Calculated properties

optB88-vdW//rev-vdW-DF2 predicts that the reaction CHCHCCO* → CHCHC* + CO* on Ir(100) (remark: not checked against measurements) has a reaction energy E_rxn, non-interacting separate adsorbates of -0.68 eV.
r²SCAN+rVV10//rev-vdW-DF2 predicts that the reaction CH3OH* → CH2OH* + H* on Rh(111) precovered with 1.3 acac per nm² (1.57 nm² cell, acac: acetylacetonate) (remark: not checked against measurements; the slab's lower magnetic state isn't used) has a reaction energy E_rxn, non-interacting separate adsorbates of -0.05 eV.
r²SCAN+rVV10//rev-vdW-DF2 gives the reaction Ni(tmeda)Cl2* + Al* → Ni(tmeda)Cl* + AlCl* on Al-terminated NiAl(100) (tmeda: tetramethylethylenediamine) (remark: this method puts whole depositions too far uphill) a reaction energy E_rxn, non-interacting separate adsorbates of 0.09 eV.
optB88-vdW//rev-vdW-DF2 gives the reaction Al(CH3CH(CH2)CH3)(iPr-amd)* → Al(iPr-amd)* + CH3CH(CH2)CH3* on Al/Cu-terminated θ-CuAl2(101) (iPr-amd: N,N'-diisopropylacetamidinate) (remark: this method puts whole depositions too far uphill) a reaction energy E_rxn, non-interacting separate adsorbates of 0.42 eV.
rev-vdW-DF2//r²SCAN+rVV10 predicts that the etch step (*Si)3SiCl + F(g) → Si-F-Si, with the radical bridging the two atoms whose bond has parted (F• breaking the Si-Si back bond) on Si(111), with one Cl on each top Si atom (1.15 nm² cell) (remark: not checked against measurements; its electronic state is in doubt) has an energy of the product relative to the separated reactants of -2.62 eV.
r²SCAN+rVV10//rev-vdW-DF2 predicts that cyclo[CH(SiH₃)CHCHCHCH]* + * → cyclo[CH(SiH₂)CHCHCHCH]* + H* on Mo/Si-terminated MoSi₂(110) of the tetragonal polymorph (remark: not checked against measurements) has a reaction energy E_rxn, non-interacting separate adsorbates of -0.06 eV.